With r2SCAN, we obtain for ScNi₃Si₂ [C2/m] (remark: the magnetic order is undecided) a magnetic moment per atom of 0.04 μB/atom. Calculations on the TiP-type zirconium monophosphide (10-12) surface with r2SCAN yield a work function of 3.18 eV. Calculations on CaLaCoNbO₆ [P2₁] with r2SCAN yield a theoretical E_gap of 1.47 eV. With r2SCAN, we obtain for the (100) surface of Ti2CrRh [Fm-3m] a specific surface energy of 2.18 J m-2. With r2SCAN, we obtain for the FeCo₃Ni₃ (0001) surface [P6₃/m] a work function of 4.96 eV. Calculations on CdSiAsP [I212121] with HSE06 yield a formation enthalpy of -0.23 eV/atom. With r2SCAN, we obtain for Ca4Al6O12S [I-43m] a shear modulus of 31 GPa and a modulus of elasticity of 85 GPa. With r2SCAN+U, we obtain for Mn2VSbO6 [Pnma] an atomic volume of 14.2 Å³/atom. With r2SCAN, we obtain for TaMn₂Al₅ [I4/mmm] a spin-spiral energy gain over the lowest collinear state of 0.0 meV per magnetic atom, a proportion of the spin-twist energy penalty cancelled by competing interactions of 50 %, a canting angle from collinear alignment of the spin spiral's closest spins that rotate relative to each other of 0.00 deg and a magnitude of the spin-spiral wave vector q of 0 ° per nm. With r2SCAN, we obtain for TiCo₇ [Fm-3m] a formation enthalpy of -0.05 eV/atom. With HSE06, we obtain for Co₂Mn₃O₈ [Pmn2₁] a theoretical E_gap of 2.55 eV. With r2SCAN, we obtain for inverse spinel dizinc stannate [Imma] a shear modulus of 65 GPa and a modulus of elasticity of 173 GPa. Calculations on FeB-type thorium monosilicide with PBEsol yield an incompressibility of 102 GPa. Calculations on kesterite Ag₂ZnSnTe₄ (light: sun, lifetime: 1, gap: HSE06, bands: hse06) with HSE06, with r2SCAN's spin-orbit correction yield a theoretical band-gap energy (Eg) in the PV cell of 0.72 eV. Calculations on wurtzite lithium chloride with the relaxation of a second structure type (r2SCAN) yield an Eg(rock salt) − Eg(starting phase) at the DFT level of 0.61 eV and a volume change on transformation to the rock-salt structure of -18.3 %. With r2SCAN, we obtain for NaLa₂OsO₆ [P2₁/c] a formation enthalpy of -2.67 eV/atom. With r2SCAN+rVV10, we obtain for KAg₄F₅ [I4/m] a formation enthalpy of -1.49 eV/atom. Calculations on CrTi2O5 [P-1] with r2SCANh yield a r²SCANh bandgap Eg of 1.11 eV and a minimum direct gap minus fundamental gap from r2SCANh of 0.00 eV. With HSE06, we obtain for BiMoO₄ [P-1] a theoretical E_gap of 1.79 eV. Calculations on the SrLaNiRuO₆ (010) surface [Pc] with r2SCAN yield a specific surface energy of 1.33 J m-2. Calculations on TiVGeC [P6₃mc] (double counting: fixed, bands: r2scan, kelvin: 600) with r2SCAN+DMFT at 600 K with a fixed double counting, paramagnetic yield a charge gap of the paramagnetic DMFT solution of 0.0 eV, a DMFT quasiparticle mass enhancement m*/mb of 1.26, a linear specific-heat coefficient γ (DMFT, per f.u.) of 11.0 mJ/(mol K²), a maximum single-axis long-lived local moment of the paramagnetic phase from DMFT of 0.25 μ_B and a largest unscreened (instantaneous) local moment along one axis within DMFT of 1.79 μ_B. Calculations on the (110) surface of Y3Ni [Pnma] with r2SCAN yield a work function of 3.30 eV. With r2SCAN, we obtain for the Mg₂RhCu₃ (01-15) surface [R-3m] a work function of 4.17 eV. With HSE06, we obtain for Tl₂MnSnTe₄ [I-42m] a theoretical minimum direct energy gap of 0.94 eV and a theoretical band gap including spin-orbit coupling of 0.78 eV. With r2SCAN, we obtain for ordered Mg₀.₅Hg₀.₅O [R-3m] a magnetic moment per atom of 0.00 μB/atom. With r2SCAN, we obtain for BaCo₂Al₉ [P6/mmm] an incompressibility of 90 GPa. Calculations on Ag2CuSbS4 [I-42m] with r2SCAN yield a crystal density of 4.91 g/cm^3, a signed distance to the hull of all other phases (positive above) of 33 meV/atom, a cohesive energy of the solid of 3.20 eV/atom and a D(EF) of 0.00 per eV per atom. With HSE06, we obtain for FeNbTe₃ [P2₁/m] a theoretical E_gap of 0.32 eV. Calculations on Fe₃Al₂Ge [P6₃/mmc] with r2SCAN yield a shear modulus of 76 GPa and a modulus of elasticity of 193 GPa. With r2SCAN, we obtain for η-Hf₃N₂ an atomic volume of 13.9 Å³/atom. With r2SCAN with spin-orbit coupling in second variation, we obtain for AlTi4Se4S4 [F-43m] (remark: hardly tested for such a crystal) an orbital contribution μL to the moment of the most magnetic atom in r²SCAN of -0.006 μ_B. Calculations on Ta₃GaN [Cmcm] with r2SCAN yield a magnetic moment per atom of 0.00 μB/atom.